DFT results

* Zn2Hf2GeO8 in C2/m: DFT-PBEsol formation enthalpy -2.41 eV/atom
* AuCl3 in P2_1/c: r2SCAN+D3(BJ) (remark: doubtful: it includes the strain energy of another functional's geometry) formation enthalpy -0.41 eV/atom [expt.: formation enthalpy = -28.3 kcal/mol (298 K)]
* BaCoZnAl in R3m: SevenNet-0 (machine-learned potential) formation enthalpy -0.15 eV/atom
* Cu5Al4 in I4/mmm: DFT-HSE06 (remark: doubtful: it includes the strain energy of another functional's geometry) formation enthalpy -0.15 eV/atom
* Cd2Al2SiGeO8F2 in C2: SevenNet-0+D3(BJ) (machine-learned potential) formation enthalpy -2.44 eV/atom
* Al4NP2Sb in Ima2: PET-OMAD-S (machine-learned potential) formation enthalpy -0.39 eV/atom
* Ni2AgS4 in P2/m: MACE-MPA-0 (machine-learned potential) formation enthalpy -0.22 eV/atom
* Zr2Ti2Fe2As3 in Ima2: r2SCAN+rVV10 (remark: doubtful: it includes the strain energy of another functional's geometry) formation enthalpy -0.69 eV/atom
* In2SnI4 in C2/m: PET-OMat-S (machine-learned potential) formation enthalpy -0.61 eV/atom
* CsIBr6 in P-1, relaxed from P1: DFT-PBEsol formation enthalpy -0.74 eV/atom
* Cs2CdGeTe4 in I-42m: DFT-HSE06 formation enthalpy -0.72 eV/atom
* WCo2 in C2/m: PET-OMat-S (machine-learned potential) formation enthalpy 0.02 eV/atom